tetragonal Sc₂O₂Te (I4/mmm, No. 139)
functional: PBEsol
mean atomic volume: 15.8 Å³/atom